Calculated properties

InN (indium nitride) (F-43m, no. 216); SevenNet-0 (machine-learned potential); calculated Vickers hardness (empirical relation) 7.402 GPa; isotropic aggregate VP 5.234 km s⁻¹; vt (polycrystal) 2.723 km s⁻¹; ΘD (elastic) 358.7 K; vs lab value: InN (P63mc): Vickers hardness 11.2 GPa, Debye temperature 660 K (298 K)